DFT results

With PBEsol, we obtain for BaSbO3 (C2/m) (remark: doubtful) a hole effective mass (harmonic mean over directions) of 0.640 m0.
Calculations on MgCd2S3 (P3m1) ((0001) biaxial strain, ε = +2.4%) with GLLB-SC yield a hole effective mass (harmonic mean over directions) of 0.499 m0.
With r²SCAN, we obtain for RbHg2InSe4 (I222) (remark: doubtful) a hole effective mass (harmonic mean over directions) of 1.544 m0.
With PBEsol, we obtain for ordered Sr0.8Ba0.2Te (I4/mmm) a hole effective mass (harmonic mean over directions) of 0.335 m0, a GH of 20.72 GPa, a polycrystalline Young's modulus (Hill) of 51.86 GPa, a C11 of 60.91 GPa and a C12 of 33.33 GPa.